Calculated properties

We ran RPA@PBEsol on AlPtRhRu (space group #216) (remark: doubtful: it includes the strain energy of another functional's geometry) and found that its formation enthalpy is -0.25 eV per atom. When CrAs₂ (chromium diarsenide) (space group #36) is calculated with DFT (PBEsol), the formation enthalpy is -0.14 eV per atom. When Ga₃Cu₂NiZrSc₂ (space group #8) is calculated with SevenNet-0 (machine-learned potential), the formation enthalpy is -0.56 eV per atom. We ran PET-MAD-S 1.6 (machine-learned potential) on TaTi₂Ge₃ (space group #65) and found that its formation enthalpy is -0.35 eV per atom. We ran r2SCAN meta-GGA on Ru₂PO₅ (space group #141) and found that its formation enthalpy is -1.47 eV per atom. When AuLi₃F₆ (space group #146) is calculated with DFT (PBEsol) (remark: doubtful: a missing or small moment may come from starting with too little spin, or none), the formation enthalpy is -2.07 eV per atom. When FeMnYSi₂ (space group #22) (F222 order) is calculated with optPBE-vdW (remark: doubtful: it includes the strain energy of another functional's geometry), the formation enthalpy is -0.60 eV per atom. When ScAg₂SbSe₄ (space group #67) is calculated with r2SCAN meta-GGA, the formation enthalpy is -0.69 eV per atom.